Computed values

- Rh(CH2CHCH2) on Si-terminated MnP-type RhSi(011) (cell axes b < a < c) pre-covered with 15.2 Si/nm², supercell area of 1.58 nm²: rev-vdW-DF2 shortest bond from adsorbate Rh to surface Si 2.35 Å, longest Rh-C bond length within the adsorbate 2.31 Å, C-H bond length within the adsorbate 1.09 Å, longest C-C bond length within the adsorbate 1.42 Å